Crystal, Case, Theory, Remark, Initial-state contribution to the tungsten 4f7/2 chemical shift from tungsten with 6 bonded fluorine neighbours in WF6 vapour [eV]
"AlN(0001), with three F for every four top Al atoms", "W atom (bonded to 6 F, and to F of the surface) of intact adsorbed WF6, coverage 1.00 per nm²", r2SCAN ΔSCF on r2SCAN+rVV10 geometries, not checked against measurements; the slab has an unscreened polarization field; a bond of the surface opens; less sure for a transition metal in a compound, 1.40